| formula | symmetry | system | method | remark | result |
|---|---|---|---|---|---|
| bixbyite In2O3 | - | silicon substitutional on indium neighboring an oxygen interstitial, charge -1, C1 symmetry, local vibrational mode: the 2nd highest of 6 found about its light atoms, mainly a stretch of O-Si | DFT (r2SCAN) | its lab check passed, but had no case like this; further local modes may be missing | ²⁸Si→³⁰Si isotope shift of the harmonic frequency for the defect's Si atom -11.8 cm-1; harmonic ¹⁶O → ¹⁸O isotope shift for the defect O atom -3.0 cm-1; ¹⁶O → ¹⁸O isotope shift of the harmonic frequency for an O atom 1.64 Å from the defect Si atom -23.0 cm-1 |
| C | Fd-3m | carbon interstitial neighboring a carbon interstitial, charge -1, C1 symmetry, local vibrational mode: the 3rd highest of 9 found about its light atoms, mainly a stretch of C-C | DFT (r2SCAN) | - | ¹²C→¹³C isotope shift of the harmonic frequency with both defect C atoms substituted -36.2 cm-1; harmonic isotope shift ν(¹³C) − ν(¹²C) for one C neighbor 1.35 Å from the defect's C -24.3 cm-1 |
| cubic Y2O3 | Ia-3 | Ca on Y's site next to Si on Y's site, charge +1, C1 symmetry, local vibrational mode: the 4th highest of 4, mainly a stretch of O-Si | DFT (r2SCAN) | its lab check passed, but had no case like this | ²⁸Si→³⁰Si isotope shift of the harmonic frequency for the defect's Si atom -3.2 cm-1; ¹⁶O → ¹⁸O isotope shift of the harmonic frequency for an O atom 1.69 Å from the defect Si atom -20.5 cm-1 |
| 4H-SiC | - | chlorine substitutional on carbon neighboring oxygen at an interstitial site, 4H polytype, charge +1, Cs symmetry, local vibrational mode: the only one, an asymmetric Si-O-Si stretch | DFT (r2SCAN) | the structure may be metastable in r2SCAN; may depend on the cell's size and k-points | harmonic ¹⁶O → ¹⁸O isotope shift for the defect O atom -42.5 cm-1 |